{"compound": "intermetallic Pt5Au(100) surface", "space_group": "#123", "method": "PET-MAD", "transition-state energy for H2O dissociation (MLIP energies and geometries) [eV]": 0.05, "machine learning force field (MLFF) energy of nondissociative H2O adsorption at MLFF-relaxed geometries [eV]": -0.66, "dissociative adsorption energy of H2O with fragments on neighboring sites, relaxed and evaluated with a machine-learned potential [eV]": -0.08}
{"compound": "intermetallic Hf2Pd", "space_group": "#139", "method": "DFT-PBE", "formation enthalpy [eV per atom]": -0.51}
{"compound": "Co2TlP2", "space_group": "I4/mmm", "method": "DFT-r2SCAN", "calculated density [g/cm3]": 7.26, "energy above the lowest-energy combination of other phases [meV per atom]": 117, "E_coh [eV per atom]": 3.95, "density of states at the Fermi energy [per eV per atom]": 0.46}
{"compound": "zirconium in aluminum at 550°C", "method": "PBEsol barriers and modes in the five-frequency model", "log10 impurity diffusivity [cm^2/s]": -13.28}
{"compound": "GeO2 doped to 10^15 cm⁻³ with aluminum, grown at 1300 °C in 10^0 bar of hydrogen with the anion chemical potential a fraction 1 of the way from the anion-poor to the anion-rich limit, and subsequently annealed at 1100 °C", "method": "r2SCAN", "remark": "hydrogen from H2 or its compound with the anion, whichever gives it the lower chemical potential", "300 K Fermi level [eV]": 0.275, "acceptor binding energy [eV]": 0.112, "solid solubility as log10(atoms/cm³)": 20.85, "chemical potential excess over saturation [eV]": -2.85}
{"compound": "10 um 3C-SiC with 3.5E15/cm3 doping", "method": "PBE bands corrected to HSE06 with PBE electron-phonon scattering, in energy-diffusion and device equations", "breakdown voltage [V]": 837, "critical electric field strength Ecr [MV/cm]": 1.14}
{"compound": "beta-molybdenum diboride", "space_group": "#166", "method": "DFT-r2SCAN", "calculated density [g/cm3]": 7.13, "energy above the lowest-energy combination of other phases [meV per atom]": -50, "E_coh [eV per atom]": 6.43, "density of states at the Fermi energy [per eV per atom]": 0.31, "lab value": "density = 7.12 g/cm³ (rhomb); MoB2 (hexagonal, P6/mmm): cohesive energy = 6.55 eV per atom (atomization energy from thermochemical data at 298 K)"}
{"compound": "Y2HgSe4 (yttrium mercury selenide)", "space_group": "#164", "method": "r2SCAN+rVV10", "cell volume per atom [A^3/atom]": 29.2}
{"compound": "LaScSb", "space_group": "P4/nmm", "method": "r2SCAN+rVV10", "formation enthalpy [eV per atom]": -1.03}
{"compound": "intermetallic Y2Pt2Pb", "space_group": "#127", "method": "DFT-r2SCAN", "net spin moment [μ_B/atom]": 0.00}
{"compound": "Na2CdO2 (sodium cadmium oxide)", "space_group": "#139", "method": "DFT-HSE06", "calculated minimum direct band gap [eV]": 2.87}
{"compound": "Ti2Pb2O (titanium lead oxide)", "space_group": "#164", "method": "DFT-r2SCAN", "net spin moment [μ_B/atom]": 0.00}
{"compound": "AlIn3Sb4 at −1% strain", "method": "DFT-PBEsol", "ΔE vs. binaries [meV per atom]": 4.7}
{"compound": "CaY2Pd2", "space_group": "C2/m", "system": "interstitial H", "method": "DFT-r2SCAN", "binding energy (BE) of one additional H atom [eV]": 1.06, "volume change on inserting one H atom [Å³]": -0.7}
{"compound": "GdYAl2O6", "space_group": "Pmn21", "method": "DFT-r2SCAN", "formation enthalpy [eV per atom]": -3.61}
{"compound": "Pt electrode separated from the Si(110) substrate by 3 GaP planes", "method": "LDA", "electron barrier Φe [eV]": 0.755, "log10 of the mid-gap state density [per eV and cm²]": 13.42, "work of separation [J/m2]": 2.16}